Computed values

1. gas-phase reaction [AlH2(OEt)]2 → 2 AlH2(OEt): a collision-limit estimate on PBE0-D3(BJ) (remark: not checked against measurements) log10 of an upper bound on the high-pressure rate constant in s⁻¹ at 200 °C -7.3, log10 of an upper bound on the high-pressure rate constant in s⁻¹ at 300 °C -2.5, log10 of an upper bound on the high-pressure rate constant in s⁻¹ at 400 °C 0.8
2. gas-phase reaction BH3(OMe2) → BH3 + Me2O: a collision-limit estimate on r2SCAN-D4//PBE0-D3(BJ) (remark: not checked against measurements) log10 of an upper bound on the high-pressure rate constant in s⁻¹ at 200 °C 8.1, log10 of an upper bound on the high-pressure rate constant in s⁻¹ at 300 °C 9.7, log10 of an upper bound on the high-pressure rate constant in s⁻¹ at 400 °C 10.8
3. gas-phase reaction SnCl(OiPr)3 → Sn(OiPr)3 + Cl: a collision-limit estimate on ωB97M(2)//PBE0-D3(BJ) (remark: not checked against measurements) log10 of an upper bound on the high-pressure rate constant in s⁻¹ at 200 °C -24.6, log10 of an upper bound on the high-pressure rate constant in s⁻¹ at 300 °C -17.4, log10 of an upper bound on the high-pressure rate constant in s⁻¹ at 400 °C -12.3
4. gas-phase reaction Mg(acac)2(thf) → Mg(acac)2 + THF, acac: acetylacetonato, thf: tetrahydrofuran: a collision-limit estimate on ωB97M-V//PBE0-D3(BJ) (remark: not checked against measurements) log10 of an upper bound on the high-pressure rate constant in s⁻¹ at 200 °C 12.2
5. gas-phase reaction [Mg(NEtMe)2]2 → 2 Mg(NEtMe)2: a collision-limit estimate on r2SCAN-D4//PBE0-D3(BJ) (remark: not checked against measurements) log10 of an upper bound on the high-pressure rate constant in s⁻¹ at 200 °C -6.9, log10 of an upper bound on the high-pressure rate constant in s⁻¹ at 300 °C -2.1, log10 of an upper bound on the high-pressure rate constant in s⁻¹ at 400 °C 1.2
6. gas-phase reaction ZrCpI3 → ZrCpI2 + I: a collision-limit estimate on PBE0-D3(BJ) (remark: not checked against measurements) log10 of an upper bound on the high-pressure rate constant in s⁻¹ at 200 °C -17.6, log10 of an upper bound on the high-pressure rate constant in s⁻¹ at 300 °C -11.7, log10 of an upper bound on the high-pressure rate constant in s⁻¹ at 400 °C -7.5
7. gas-phase reaction SnF4(AsH3) → SnF4 + AsH3: a collision-limit estimate on PBE0-D3(BJ) (remark: not checked against measurements) log10 of an upper bound on the high-pressure rate constant in s⁻¹ at 200 °C 11.7, log10 of an upper bound on the high-pressure rate constant in s⁻¹ at 300 °C 12.6
8. gas-phase reaction ZnMeF → ZnMe + F: a collision-limit estimate on ωB97M(2)//PBE0-D3(BJ) (remark: not checked against measurements) log10 of an upper bound on the high-pressure rate constant in s⁻¹ at 200 °C -42.4, log10 of an upper bound on the high-pressure rate constant in s⁻¹ at 300 °C -32.0, log10 of an upper bound on the high-pressure rate constant in s⁻¹ at 400 °C -24.7
9. gas-phase reaction LaCl2(NHMe) → LaCl2 + NHMe: a collision-limit estimate on PBE0-D3(BJ) (remark: not checked against measurements) log10 of an upper bound on the high-pressure rate constant in s⁻¹ at 200 °C -23.1, log10 of an upper bound on the high-pressure rate constant in s⁻¹ at 300 °C -15.9, log10 of an upper bound on the high-pressure rate constant in s⁻¹ at 400 °C -10.8
10. gas-phase reaction SiEt(NMe2)3 → Si(NMe2)3 + Et: a collision-limit estimate on ωB97M-V//PBE0-D3(BJ) (remark: not checked against measurements) log10 of an upper bound on the high-pressure rate constant in s⁻¹ at 200 °C -20.9, log10 of an upper bound on the high-pressure rate constant in s⁻¹ at 300 °C -13.6, log10 of an upper bound on the high-pressure rate constant in s⁻¹ at 400 °C -8.6
11. gas-phase reaction Cu(hfac)(vtms) → Cu(hfac) + SiMe3(vinyl), hfac: hexafluoroacetylacetonato, vtms: vinyltrimethylsilane: a collision-limit estimate on r2SCAN-D4//PBE0-D3(BJ) (remark: not checked against measurements) log10 of an upper bound on the high-pressure rate constant in s⁻¹ at 200 °C -4.1, log10 of an upper bound on the high-pressure rate constant in s⁻¹ at 300 °C 0.1, log10 of an upper bound on the high-pressure rate constant in s⁻¹ at 400 °C 3.0
12. gas-phase reaction Fe(CO)4(thf) → Fe(CO)4 + THF, thf: tetrahydrofuran: a collision-limit estimate on r2SCAN-D4//PBE0-D3(BJ) (remark: not checked against measurements; a ground state's spin is unsure) log10 of an upper bound on the high-pressure rate constant in s⁻¹ at 200 °C 10.9, log10 of an upper bound on the high-pressure rate constant in s⁻¹ at 300 °C 12.5
13. gas-phase reaction V(OMe)4 → V(OMe)3 + OMe: a collision-limit estimate on ωB97M(2)//PBE0-D3(BJ) (remark: not checked against measurements) log10 of an upper bound on the high-pressure rate constant in s⁻¹ at 200 °C -19.6, log10 of an upper bound on the high-pressure rate constant in s⁻¹ at 300 °C -12.8, log10 of an upper bound on the high-pressure rate constant in s⁻¹ at 400 °C -8.0
14. the gas-phase reaction [La(NEt2)3]2 → 2 La(NEt2)3: a collision-limit estimate on ωB97M-V//PBE0-D3(BJ) (remark: not checked against measurements) log10 of an upper bound on the high-pressure rate constant in s⁻¹ at 200 °C -2.5, log10 of an upper bound on the high-pressure rate constant in s⁻¹ at 300 °C 1.6, log10 of an upper bound on the high-pressure rate constant in s⁻¹ at 400 °C 4.5
15. gas-phase reaction PCl2(OtBu) → PCl2 + OtBu: a collision-limit estimate on PBE0-D3(BJ) (remark: not checked against measurements) log10 of an upper bound on the high-pressure rate constant in s⁻¹ at 200 °C -17.7, log10 of an upper bound on the high-pressure rate constant in s⁻¹ at 300 °C -11.2, log10 of an upper bound on the high-pressure rate constant in s⁻¹ at 400 °C -6.6
16. gas-phase reaction GeMe3(Me-amd) → GeMe2(Me-amd) + Me, Me-amd: N,N'-dimethylacetamidinato: a collision-limit estimate on r2SCAN-D4//PBE0-D3(BJ) (remark: not checked against measurements) log10 of an upper bound on the high-pressure rate constant in s⁻¹ at 200 °C -14.6, log10 of an upper bound on the high-pressure rate constant in s⁻¹ at 300 °C -8.7, log10 of an upper bound on the high-pressure rate constant in s⁻¹ at 400 °C -4.6
17. gas-phase reaction [CoI2]2 → 2 CoI2: a collision-limit estimate on ωB97M-V//PBE0-D3(BJ) (remark: not checked against measurements; spin-contaminated; a ground state's spin is unsure; spin-orbit coupling is treated only roughly) log10 of an upper bound on the high-pressure rate constant in s⁻¹ at 200 °C 2.8, log10 of an upper bound on the high-pressure rate constant in s⁻¹ at 300 °C 5.4, log10 of an upper bound on the high-pressure rate constant in s⁻¹ at 400 °C 7.2
18. gas-phase reaction YCp2(OtBu) → YCp2 + OtBu: a collision-limit estimate on PBE0-D3(BJ) (remark: not checked against measurements) log10 of an upper bound on the high-pressure rate constant in s⁻¹ at 200 °C -32.7, log10 of an upper bound on the high-pressure rate constant in s⁻¹ at 300 °C -23.6, log10 of an upper bound on the high-pressure rate constant in s⁻¹ at 400 °C -17.2
19. gas-phase reaction ReF → Re + F: a collision-limit estimate on CCSD(T)//PBE0-D3(BJ) (remark: not checked against measurements; a ground state's spin is unsure) log10 of an upper bound on the high-pressure rate constant in s⁻¹ at 200 °C -28.2, log10 of an upper bound on the high-pressure rate constant in s⁻¹ at 300 °C -20.7, log10 of an upper bound on the high-pressure rate constant in s⁻¹ at 400 °C -15.4
20. gas-phase reaction TaCl4(OH) → TaCl3(OH) + Cl: a collision-limit estimate on PBE0-D3(BJ) (remark: not checked against measurements) log10 of an upper bound on the high-pressure rate constant in s⁻¹ at 200 °C -23.5, log10 of an upper bound on the high-pressure rate constant in s⁻¹ at 300 °C -16.3, log10 of an upper bound on the high-pressure rate constant in s⁻¹ at 400 °C -11.3
21. gas-phase reaction SiCl(NMe2)3 → Si(NMe2)3 + Cl: a collision-limit estimate on ωB97M(2)//PBE0-D3(BJ) (remark: not checked against measurements) log10 of an upper bound on the high-pressure rate constant in s⁻¹ at 200 °C -37.9, log10 of an upper bound on the high-pressure rate constant in s⁻¹ at 300 °C -28.3, log10 of an upper bound on the high-pressure rate constant in s⁻¹ at 400 °C -21.5
22. the gas-phase reaction WOCl4(NH2Me) → WOCl4 + MeNH2: a collision-limit estimate on PBE0-D3(BJ) (remark: not checked against measurements) log10 of an upper bound on the high-pressure rate constant in s⁻¹ at 200 °C 7.0, log10 of an upper bound on the high-pressure rate constant in s⁻¹ at 300 °C 8.9, log10 of an upper bound on the high-pressure rate constant in s⁻¹ at 400 °C 10.2
23. gas-phase reaction Si2Cl6 → SiCl3 + SiCl3: a collision-limit estimate on r2SCAN-D4//PBE0-D3(BJ) (remark: not checked against measurements) log10 of an upper bound on the high-pressure rate constant in s⁻¹ at 200 °C -12.3, log10 of an upper bound on the high-pressure rate constant in s⁻¹ at 300 °C -6.7, log10 of an upper bound on the high-pressure rate constant in s⁻¹ at 400 °C -2.7
24. gas-phase reaction ScCp2F → ScCp2 + F: a collision-limit estimate on ωB97M(2)//PBE0-D3(BJ) (remark: not checked against measurements) log10 of an upper bound on the high-pressure rate constant in s⁻¹ at 200 °C -51.9, log10 of an upper bound on the high-pressure rate constant in s⁻¹ at 300 °C -39.9, log10 of an upper bound on the high-pressure rate constant in s⁻¹ at 400 °C -31.5
25. gas-phase reaction [InMe2(NEtMe)]2 → 2 InMe2(NEtMe): a collision-limit estimate on ωB97M-V//PBE0-D3(BJ) (remark: not checked against measurements) log10 of an upper bound on the high-pressure rate constant in s⁻¹ at 200 °C -1.8, log10 of an upper bound on the high-pressure rate constant in s⁻¹ at 300 °C 2.2, log10 of an upper bound on the high-pressure rate constant in s⁻¹ at 400 °C 4.9
26. gas-phase reaction Se(OtBu)2 → Se(OtBu) + OtBu: a collision-limit estimate on r2SCAN-D4//PBE0-D3(BJ) (remark: not checked against measurements) log10 of an upper bound on the high-pressure rate constant in s⁻¹ at 200 °C -4.9, log10 of an upper bound on the high-pressure rate constant in s⁻¹ at 300 °C -0.5, log10 of an upper bound on the high-pressure rate constant in s⁻¹ at 400 °C 2.6
27. gas-phase reaction ReEt(CO)5 → Re(CO)5 + Et: a collision-limit estimate on ωB97M-V//PBE0-D3(BJ) (remark: not checked against measurements) log10 of an upper bound on the high-pressure rate constant in s⁻¹ at 200 °C -5.0, log10 of an upper bound on the high-pressure rate constant in s⁻¹ at 300 °C -0.8, log10 of an upper bound on the high-pressure rate constant in s⁻¹ at 400 °C 2.2
28. the gas-phase reaction WCl4(NH2)2 → WCl4(NH2) + NH2: a collision-limit estimate on r2SCAN-D4//PBE0-D3(BJ) (remark: not checked against measurements) log10 of an upper bound on the high-pressure rate constant in s⁻¹ at 200 °C -4.3, log10 of an upper bound on the high-pressure rate constant in s⁻¹ at 300 °C -0.2, log10 of an upper bound on the high-pressure rate constant in s⁻¹ at 400 °C 2.7
29. gas-phase reaction RuBr4 → RuBr3 + Br: a collision-limit estimate on PBE0-D3(BJ) (remark: not checked against measurements) log10 of an upper bound on the high-pressure rate constant in s⁻¹ at 200 °C -3.6, log10 of an upper bound on the high-pressure rate constant in s⁻¹ at 300 °C 0.3, log10 of an upper bound on the high-pressure rate constant in s⁻¹ at 400 °C 2.9
30. gas-phase reaction ZrCl3(SMe) → ZrCl3 + SMe: a collision-limit estimate on ωB97M(2)//PBE0-D3(BJ) (remark: not checked against measurements) log10 of an upper bound on the high-pressure rate constant in s⁻¹ at 200 °C -20.0, log10 of an upper bound on the high-pressure rate constant in s⁻¹ at 300 °C -13.3, log10 of an upper bound on the high-pressure rate constant in s⁻¹ at 400 °C -8.7
31. gas-phase reaction BMe2(NEt2) → BMe2 + NEt2: a collision-limit estimate on ωB97M(2)//PBE0-D3(BJ) (remark: not checked against measurements) log10 of an upper bound on the high-pressure rate constant in s⁻¹ at 200 °C -37.1, log10 of an upper bound on the high-pressure rate constant in s⁻¹ at 300 °C -27.1, log10 of an upper bound on the high-pressure rate constant in s⁻¹ at 400 °C -20.0
32. the gas-phase reaction [LuCl3]2 → 2 LuCl3: a collision-limit estimate on ωB97M(2)//PBE0-D3(BJ) (remark: not checked against measurements) log10 of an upper bound on the high-pressure rate constant in s⁻¹ at 200 °C -6.7, log10 of an upper bound on the high-pressure rate constant in s⁻¹ at 300 °C -2.3, log10 of an upper bound on the high-pressure rate constant in s⁻¹ at 400 °C 0.8